Simulation summary

Task: estimate the HSE06 with spin-orbit coupling where it matters, over all directions result for SnGe7Te8 (No. 160).
Answer: electron band mass 0.22 m₀

Task: estimate the HSE06 with spin-orbit coupling where it matters, over all directions result for GaGeSe (R-3m).
Answer: electron band mass 0.12 m₀

Task: estimate the HSE06 with spin-orbit coupling where it matters, over all directions result for alpha-GaO(OH) (No. 62).
Answer: electron band mass 0.32 m₀

Q: What does HSE06 with spin-orbit coupling where it matters, over all directions give for Zn4Se3S (No. 160)?
A: The electron band mass is 0.16 m₀.

Task: estimate the HSE06 with spin-orbit coupling where it matters, over all directions result for Cd2TeSe (No. 115).
Answer: electron band mass 0.11 m₀